Calculated properties

Q: What does CCSD(T)//ωB97X-D3(BJ) give for the gas-phase ligand exchange BCl3 + SiH3N(CH3)2 → BCl2N(CH3)2 + SiH3Cl (remark: not checked against measurements)?
A: The activation enthalpy ΔH‡ at 298 K for the singlet pathway from isolated reactants is -26.0 kJ/mol.